First-principles data

an O vacancy with added 2 H near the interface of SiO2 on Si(001) (model 2), 0.8 Å into the Si from interface 1 by DFT-HSE06 (remark: one site in one model; shallow levels aren't counted) -> stable charge state throughout the Si band gap 0.00 e